We ran r²SCAN50 on AlGaSnI6 (R3) and found that its calculated smallest direct gap is 5.063 eV.